Computed values

Crystal, Space group, Theory, Calculated smallest valence-to-conduction band separation at the same k-point [eV], Calculated Eg^SOC [eV], Calculated direct band gap with SOC [eV]
AuBO3, P2_1/c, HSE, 2.87, 2.75, 2.82